Computed values

r²SCAN+rVV10 run on initially clean Si(111)-(2×2) adatom–rest-atom surface after adsorption of 2.6 Cl atoms per nm², reaction Cl(g) → Cl(surface), simulation cell with a 1.53 nm² cross-section parallel to the surface (remark: this method missed its lab check on metals; a rebuilt layer, which a real surface needn't reach) finished: ΔE_r averaged over coverage from 0 to this value = -4.20 eV